bixbyite In2O3 (Ia-3), Ir on In's site, charge +3, spin 3/2, on the In site with 6 O at a mean 2.18 Å, about S6 symmetry, nucleus: In with 6 O at 2.12 to 2.26 Å, 6.12 Å from the atom with the most spin, mean of 6 alike; DFT-HSE06; quadrupole coupling eQVzz/h of ¹¹⁵In: 104 MHz; field-gradient asymmetry η: 0.81; net spin on the atom (in its Voronoi cell): 0.000 electrons